First-principles data

Within r2SCAN+rVV10, an antiparallel-stacked heterobilayer of SnS2 atop GaSe with the stacking sequence AbbA CbA (sites lettered from the bottom, anions in capitals, strained to a common lattice) (remark: not checked against measurements) is found to have a stacking energy relative to AbbA BaC of 1.17 meV per unit cell, a van der Waals gap (distance between facing atomic planes) of 3.167 angstrom, a change in electrostatic potential from the bottom vacuum to the top vacuum of -63.5 mV, an interlayer C-mode frequency (rigid-layer approximation) of 16.0 cm⁻¹, a rigid-layer breathing mode frequency of 27.4 cm⁻¹ and a Δne transferred from the lower to the upper layer of 2.06 ×10¹² cm⁻². Within r2SCAN with semicore states, an O atom (bonded to 2 Ga and 2 Zn at 1.82 to 2.35 Å) in amorphous InGaZnO4 (defect-free, quenched sample 5) (remark: such values missed their lab check; a learned potential made the glass; the sign means little, as η is near 1) is found to have a ¹⁷O quadrupolar coupling constant C_Q of -2.94 MHz.